Simulation summary

tetragonal CaCoNiSi2 (P42/mmc)
functional: r2SCAN
density: 4.768 g/cm³
mean distance to the nearest neighbour: 2.427 Å

monoclinic AlSiTe3 (C2/m)
functional: r2SCAN+D3(BJ)
density: 4.995 g/cm³
mean distance to the nearest neighbour: 2.527 Å
lattice constant a: 6.844 Å
lattice constant b: 11.86 Å
lattice constant c: 7.521 Å
β of the conventional cell: 107.5 °

Sc2CoIn8 (P4/mmm)
functional: r2SCAN
density: 7.474 g/cm³
mean distance to the nearest neighbour: 2.929 Å
lattice constant a: 4.480 Å
lattice constant c: 11.82 Å
mean distance from the Co site to its 8 nearest neighbours: 2.666 Å

trigonal Bi2GeN2O2 (P-3m1)
functional: r2SCAN
density: 7.523 g/cm³
mean distance to the nearest neighbour: 2.044 Å
lattice constant a: 3.909 Å
lattice constant c: 9.186 Å
mean distance from the Ge site to its 2 nearest neighbours: 1.692 Å

tetragonal ordered Ti0.75Zr0.25O2 (P-42m)
functional: PBEsol
density: 5.009 g/cm³
mean distance to the nearest neighbour: 1.906 Å
lattice constant a: 4.847 Å
lattice constant c: 5.120 Å
mean distance from the Ti site to its 4 nearest neighbours: 1.900 Å

Rb2LiI3Br6 (C2/m)
functional: HSE06
density: 3.311 g/cm³
mean distance to the nearest neighbour: 2.747 Å
lattice constant a: 18.49 Å
lattice constant b: 7.620 Å
lattice constant c: 7.750 Å
β of the conventional cell: 107.5 °

In3Ga4Sb6As (Cm)
functional: r2SCAN
density: 5.560 g/cm³
mean distance to the nearest neighbour: 2.655 Å
lattice constant a: 19.25 Å
lattice constant b: 4.420 Å
lattice constant c: 10.82 Å
β of the conventional cell: 112.0 °

orthorhombic CS2 (carbon disulfide) (Pbcn)
functional: HSE06+D3
density: 1.390 g/cm³
mean distance to the nearest neighbour: 1.542 Å
lattice constant a: 6.091 Å
lattice constant b: 8.015 Å
lattice constant c: 7.454 Å
mean distance from the S site to its first shell of neighbours: 1.542 Å
measured: CS2 (phase not stated): density 1.5539 g/cm³ (157.5 K)

rhombohedral In4AlNSb4 (R3m)
functional: r2SCAN
density: 5.433 g/cm³
mean distance to the nearest neighbour: 2.612 Å
lattice constant a: 4.387 Å
lattice constant c: 54.30 Å
mean distance from the N site to its 4 nearest neighbours: 2.455 Å

trigonal Ac2SiCl2 (P-3m1)
functional: rev-vdW-DF2
density: 5.905 g/cm³
mean distance to the nearest neighbour: 3.083 Å
lattice constant a: 4.680 Å
lattice constant c: 8.199 Å
mean distance from the Cl site to its 3 nearest neighbours: 3.055 Å

cubic TiRuRhIn (F-43m)
functional: r2SCAN
density: 9.864 g/cm³
mean distance to the nearest neighbour: 2.716 Å
lattice constant a: 6.273 Å
mean distance from the In site to its 8 nearest neighbours: 2.716 Å

tetragonal W3As4 (I4/mmm)
functional: r2SCAN
density: 12.49 g/cm³
mean distance to the nearest neighbour: 2.617 Å
lattice constant a: 3.284 Å
lattice constant c: 20.99 Å
mean distance from the As site to its first shell of neighbours: 2.916 Å

CaPdGe (P21/c)
functional: PBEsol
density: 6.064 g/cm³
mean distance to the nearest neighbour: 2.614 Å
lattice constant a: 5.949 Å
lattice constant b: 5.710 Å
lattice constant c: 7.855 Å
β of the conventional cell: 115.9 °

rhombohedral Pb2Mg2SnSe5 (R3m)
functional: PBEsol
density: 6.524 g/cm³
mean distance to the nearest neighbour: 2.868 Å
lattice constant a: 4.112 Å
lattice constant c: 101.9 Å
mean distance from the Mg site to its 6 nearest neighbours: 2.784 Å

Hg3STe2 (P1)
functional: HSE06
density: 7.548 g/cm³
mean distance to the nearest neighbour: 2.524 Å
lattice constant a: 4.708 Å
lattice constant b: 8.192 Å
lattice constant c: 11.16 Å

rhombohedral Sn3Te4 (R-3m)
functional: r2SCAN+rVV10
density: 6.250 g/cm³
mean distance to the nearest neighbour: 2.938 Å
lattice constant a: 4.197 Å
lattice constant c: 45.28 Å
mean distance from the Sn site to its 6 nearest neighbours: 3.054 Å

monoclinic Cd2Ga2Sn3 (C2/c), P-1 site ordering, fraction of unlike pairs = 75%
functional: r2SCAN
density: 7.061 g/cm³
mean distance to the nearest neighbour: 2.933 Å
lattice constant a: 8.569 Å
lattice constant b: 10.99 Å
lattice constant c: 8.251 Å
β of the conventional cell: 119.3 °

tetragonal LaZn2GeSb (P4/nmm)
functional: r2SCAN
density: 6.875 g/cm³
mean distance to the nearest neighbour: 2.750 Å
lattice constant a: 4.792 Å
lattice constant c: 9.762 Å
mean distance from the Zn site to its first shell of neighbours: 2.648 Å

hexagonal ordered Ga0.5Al0.5As (P63mc)
functional: r2SCAN+D3(BJ)
density: 4.702 g/cm³
mean distance to the nearest neighbour: 2.429 Å
lattice constant a: 3.926 Å
lattice constant c: 13.05 Å
mean distance from the As site to its first shell of neighbours: 2.437 Å

trigonal Li2ReCl6 (P-31m)
functional: r2SCAN+rVV10
remark: not the ground state
density: 3.551 g/cm³
mean distance to the nearest neighbour: 2.402 Å
lattice constant a: 6.184 Å
lattice constant c: 5.829 Å
mean distance from the Cl site to its 3 nearest neighbours: 2.470 Å

Nb4Ga3 (P6/mmm)
functional: PBEsol
density: 8.574 g/cm³
mean distance to the nearest neighbour: 2.597 Å
lattice constant a: 5.100 Å
lattice constant c: 4.993 Å
mean distance from the Ga site to its 12 nearest neighbours: 2.772 Å

triclinic Ta2O5 (tantalum pentoxide) (P-1)
functional: HSE06+D3
density: 7.665 g/cm³
mean distance to the nearest neighbour: 1.915 Å
lattice constant a: 3.811 Å
lattice constant b: 5.309 Å
lattice constant c: 5.720 Å
mean distance from the Ta site to its 4 nearest neighbours: 1.942 Å
measured: Ta2O5 (phase not stated): density 8.311 g/cm³

orthorhombic SrLi4P2 (Cmmm)
functional: r2SCAN+D3(BJ)
density: 2.272 g/cm³
mean distance to the nearest neighbour: 2.550 Å
lattice constant a: 4.173 Å
lattice constant c: 4.178 Å
mean distance from the Sr site to its 16 nearest neighbours: 3.230 Å

orthorhombic NiAu5In2 (Pmm2)
functional: r2SCAN
density: 15.14 g/cm³
mean distance to the nearest neighbour: 2.840 Å
lattice constant a: 4.694 Å
lattice constant b: 5.926 Å
lattice constant c: 5.020 Å
mean distance from the Ni site to its 12 nearest neighbours: 2.883 Å